Simulation summary

Task: estimate the r2SCAN+rVV10 with HSE06 band edges result for Mg4TeSe3 in R3m.
Answer: p-type doping limit above the VBM -0.10 eV and EC − EF at the n-type dopability limit -0.61 eV

Task: estimate the r2SCAN with HSE06 band edges result for O4PdTi in I4_1md (remark: only lower bounds).
Answer: p-type doping limit above the VBM 0.72 eV and EC − EF at the n-type dopability limit -0.16 eV

Q: What does r2SCAN with HSE06 band edges give for Ge3Ru2 in Pbcn?
A: The p-type doping limit above the VBM is -0.46 eV and the EC − EF at the n-type dopability limit is 0.06 eV.

Task: estimate the r2SCAN with HSE06 band edges result for YB3O6 in Ibam (remark: only lower bounds).
Answer: p-type doping limit above the VBM 1.00 eV and EC − EF at the n-type dopability limit 2.02 eV

Q: What does r2SCAN+rVV10 with HSE06 band edges give for I4Na2Pb in Cmmm?
A: The p-type doping limit above the VBM is 0.43 eV and the EC − EF at the n-type dopability limit is 1.36 eV.

Q: What does r2SCAN+rVV10 with HSE06 band edges give for SiSe2 in P21/c (remark: only lower bounds)?
A: The p-type doping limit above the VBM is -0.57 eV and the EC − EF at the n-type dopability limit is -0.32 eV.

Q: What does r2SCAN with HSE06 band edges give for CdPtGeO5 in C2/c?
A: The p-type doping limit above the VBM is -1.34 eV and the EC − EF at the n-type dopability limit is 0.84 eV.

Q: What does r2SCAN with HSE06 band edges give for CaO8TeZr2 in Cmmm?
A: The p-type doping limit above the VBM is 1.84 eV and the EC − EF at the n-type dopability limit is 0.92 eV.

Q: What does r2SCAN with HSE06 band edges give for GaMg2N4Sb in Pmn2_1?
A: The p-type doping limit above the VBM is 1.32 eV and the EC − EF at the n-type dopability limit is 0.49 eV.

Q: What does r2SCAN with HSE06 band edges give for PSY in Pnma?
A: The p-type doping limit above the VBM is -0.53 eV and the EC − EF at the n-type dopability limit is -0.87 eV.

Q: What does r2SCAN with HSE06 band edges give for ordered Ga0.75Al0.25P in P-43m?
A: The p-type doping limit above the VBM is -0.38 eV and the EC − EF at the n-type dopability limit is -0.29 eV.

Task: estimate the r2SCAN with HSE06 band edges result for Al2BeN4Si in I-42m.
Answer: p-type doping limit above the VBM 2.48 eV and EC − EF at the n-type dopability limit 0.21 eV

Task: estimate the r2SCAN with HSE06 band edges result for CdGa4P4S in R3m.
Answer: p-type doping limit above the VBM 0.15 eV and EC − EF at the n-type dopability limit 0.44 eV

Task: estimate the r2SCAN with HSE06 band edges result for Mg3N2 in Ia-3.
Answer: p-type doping limit above the VBM 0.75 eV and EC − EF at the n-type dopability limit -1.39 eV

Task: estimate the r2SCAN with HSE06 band edges result for CrVO4-type InO4P in Cmcm (remark: only lower bounds).
Answer: p-type doping limit above the VBM 0.75 eV and EC − EF at the n-type dopability limit -0.56 eV

Task: estimate the r2SCAN+rVV10 with HSE06 band edges result for hexagonal GaTe in P63/mmc.
Answer: p-type doping limit above the VBM -1.21 eV and EC − EF at the n-type dopability limit -0.49 eV